First-principles data

Sc-Mo co-doped m-ZrO₂ (P21/c), 12.5 cat% Sc and 6.25 cat% Mo (σ = 0, single SQS configuration, Zr₂₆Sc₄Mo₂O₆₄) was studied in r2SCAN+rVV10, where its mean Born effective charge of Sc equals 4.04 e, its mean Born effective charge of Zr equals 5.35 e, its mean Born effective charge of Mo equals 6.40 e and its mean Born effective charge of O equals -2.63 e.